First-principles data

formula  symmetry  functional  volume per atom [Å3/atom]
YAgAl  C2/m  PET-OMAD-S (machine-learned potential)  20.8